Li₃Co₂VO₆ [C2/m, no. 12] was studied in DFT-PBEsol, where its calculated band gap equals 0.0 eV. Within HSE06@PBE, a 2D sheet of ordered In₀.₅Ga₀.₅S is found to have a calculated band gap of 2.6 eV.